DFT results

According to LAK, BiHgRbBr5Cl (space group P1, no. 1) (remark: doubtful: it includes the strain energy of another functional's geometry) has an energy relative to the composition-weighted average of RbHgBiBr6 and RbHgBiCl6 in their P312 forms of -2.428 meV per atom.